Computed values

We ran DFT-r2SCAN on a gallium-on-silicon substitution in Al$_2$O$_5$Si [Pnnm] (1 in every 4 substituted) and found that its net spin moment of the cell is 1 μB and its largest spin moment on one atom is 0.550 μB.
When the (100) surface of TiTa2Nb2 [C2/m] (20.0 Å film) is calculated with HISS, the density of states within about 0.2 eV of the Fermi level is 1.014 states/eV per atom.
When the Br$_3$InSn (11$\bar{2}$0) surface [R3c] (film thickness 8.0 Å) is calculated with DFT-r2SCAN, the electron affinity is 3.26 eV.
We ran DFT-PBEsol on Au$_6$In$_3$Sb$_2$ [P2$_1$/c] and found that its density of states within about 0.4 eV of the Fermi level is 0.334 states/eV per atom.
We ran DFT-HSE06 on Co$_2$GaGe$_2$ [P$\bar{3}$m1] (remark: doubtful: it includes the strain energy of another functional's geometry) and found that its formation energy is 0.02 eV per atom.
We ran DFT-PBEsol on the (001) surface of SrPtGe [P213] (13.2 Å film) and found that its work function is 3.36 eV.
We ran HSE03 on the Ge$_2$Ni$_2$Tb (100) surface [I4/mmm] (film thickness 4.0 Å) and found that its computed band gap is 0.00 eV.
We ran DFT-PBEsol on Bi$_2$Li$_3$Sm [P$\bar{3}$m1] and found that its spin polarisation near the Fermi level is 86.35 % and its largest spin moment on one atom is 5.571 μB.